AlCoLa2O6 (R-3), (11-20) surface plane, t_film = 5.4 Å by HSE06 => largest local spin magnetic moment μ_spin 3.054 μB
WMoV2O10 (P-4) by HSE06 (remark: doubtful) => largest local spin magnetic moment μ_spin 0.988 μB
NaRuF6 (R-3) by r²SCAN (remark: doubtful: it relaxed to a cell whose proportions differ from the given one's by over 8%) => largest local spin magnetic moment μ_spin 2.190 μB
VTeI (P21/m) by HSEsol (remark: doubtful: the run may have ended in a false, metastable or unconverged electronic or spin state) => largest local spin magnetic moment μ_spin 2.205 μB
YNiO3 (Pnma), (100) surface, 8.2 Å film by GGA-PBEsol => largest local spin magnetic moment μ_spin 0.490 μB
MnNa2SiSe4 (P-4) by mTASK => largest local spin magnetic moment μ_spin 4.563 μB
KGdPdO3 (C2/m), (100) surface, 18.8 Å film by HSE06 => largest local spin magnetic moment μ_spin 6.927 μB
Ga2Fe6N (P4/mmm) by HSE06 => largest local spin magnetic moment μ_spin 2.979 μB
β-Tm2Si2O7 by N12-SX (remark: not the ground state) => largest local spin magnetic moment μ_spin 1.983 μB
Sn2Fe3MnF12 (C2) by GGA-PBEsol => largest local spin magnetic moment μ_spin 4.307 μB
Mn2NiO8 (P-3), sheet, 2 layers by r2SCAN+rVV10 => largest local spin magnetic moment μ_spin 1.492 μB
Cs4RhO4 (C2/m), (010) surface, 6.6 Å film by r²SCAN => largest local spin magnetic moment μ_spin 1.434 μB